First-principles data

formula	space group	theory	calculated electronic band gap [eV]
KTlC4N4	I41/a, no. 88	r²SCAN	6.0
TiTe4	P4/mcc	r2SCAN+rVV10	0.0